Q: What does HSE06 give for FePt₂Ni₈ (#12)?
A: The average DOS within approximately ±0.4 eV of the Fermi level is 0.363 states/eV per atom, the spin polarization ratio near the Fermi energy is -38.85 % and the largest atomic spin magnetic moment is 3.483 Bohr magnetons.

Q: What does SCAN give for Ti₄InP₃ (#194)?
A: The average DOS within approximately ±0.4 eV of the Fermi level is 0.540 states/eV per atom.

Q: What does PBEsol give for Ta3W13 (Amm2) (at 7.5 GPa)?
A: The average DOS within approximately ±0.4 eV of the Fermi level is 0.405 states/eV per atom.

Q: What does WC give for FeAg3F7 (Cmmm) (+1.8% shear strain between [100] and [001])?
A: The average DOS within approximately ±0.4 eV of the Fermi level is 0.527 states/eV per atom, the spin polarization ratio near the Fermi energy is 36.07 % and the largest atomic spin magnetic moment is 3.971 Bohr magnetons.

Task: estimate the rev-vdW-DF2 result for NbW₃Se₆Te₂ (#187) (+0.8% uniaxial strain along [1-100]).
Answer: average DOS within approximately ±0.4 eV of the Fermi level 0.263 states/eV per atom, strain energy per atom 0.431 meV atom⁻¹ and axial stress under uniaxial loading (tensile positive) 0.734 GPa

Q: What does AM05 give for WMnFeGa (#93)?
A: The average DOS within approximately ±0.4 eV of the Fermi level is 0.604 states/eV per atom and the energy difference ΔE with respect to the F-43m ordered configuration is 46.83 meV atom⁻¹.

Task: estimate the r²SCAN result for La₂YMn₄Sn₄ (#71) (at 4 GPa) (remark: not the ground state).
Answer: average DOS within approximately ±0.4 eV of the Fermi level 0.699 states/eV per atom, spin polarization ratio near the Fermi energy -63.62 % and largest atomic spin magnetic moment 4.012 Bohr magnetons

Task: estimate the PBEsol result for TaMoSi2C4 (P3m1) (P3m1 order with 10% unlike pairs).
Answer: average DOS within approximately ±0.4 eV of the Fermi level 0.381 states/eV per atom and configurational energy relative to the ordered P3m1 structure containing 20% unlike pairs 13.94 meV atom⁻¹